HSE06 predicts that a fluorine-for-oxygen substitution neighboring a titanium-for-hafnium substitution in polar orthorhombic HfO2 in Pca2_1 (charge +2, spin 1/2, on the O site with 3 Hf at a mean 2.10 Å, about C1 symmetry, nucleus: Hf with 7 O at 2.11 to 2.22 Å, 2.16 Å from the atom with the most spin) (remark: hardly checked against measurements for such a metal; the electron may be partly the host's own; the isotropic part lacks core polarization) has an isotropic hyperfine coupling constant of ¹⁷⁷Hf of -15.2 MHz and a dipolar ¹⁷⁷Hf hyperfine coupling constant T (A∥ = a_iso + 2T) of -0.56 MHz.